Calculated properties

SiO2(101) (α-cristobalite, 4.9 Si-H/nm²), aniline adsorbed, slab cell with a surface area of 1.63 nm² / optB88-vdW//r²SCAN+rVV10 (remark: not checked against measurements) / ΔE_ads for the molecularly adsorbed state (negative = stable) -0.58 eV
amorphous Si3N4 with 4.3×10¹⁴ cm⁻² NH2 and 4.3×10¹⁴ cm⁻² NH, tetrakis(dimethylamido)hafnium adsorbed on a full inhibitor layer of butylamine (bound by BuNH2 → C4H11N*; 1.7 per nm²), less one molecule per cell,, slab cell with a surface area of 1.16 nm² / r²SCAN+rVV10 (remark: not checked against measurements; one patch of a glass that a learned potential made; the slab has a lower form) / ΔE_ads for the molecularly adsorbed state (negative = stable) -1.53 eV
amorphous Al2O3 film surface with an areal OH density of 7.2/nm², (3-aminopropyl)triethoxysilane adsorbed, slab cell with a surface area of 1.11 nm² / rev-vdW-DF2//r²SCAN+rVV10 (remark: not checked against measurements; crowded by its periodic images; one patch of a glass that a learned potential made; the slab has a lower form) / ΔE_ads for the molecularly adsorbed state (negative = stable) -2.08 eV
bare Ru(0001) slab, FC6H4NH2 adsorbed, slab cell with a surface area of 1.01 nm² / RPBE//r²SCAN+rVV10 (remark: not checked against measurements) / ΔE_ads for the molecularly adsorbed state (negative = stable) -0.71 eV
bare W(110), 1,2,4-triazole adsorbed, 1.13 nm² cell / rev-vdW-DF2//r²SCAN+rVV10 (remark: this method missed its lab check on desorption) / ΔE_ads for the molecularly adsorbed state (negative = stable) -2.18 eV